Calculated properties

Compound & Space group & Method & Volume [Å³/atom] \\
\hline
TaNS & P6_3mc & r2SCAN+rVV10 & 17 \\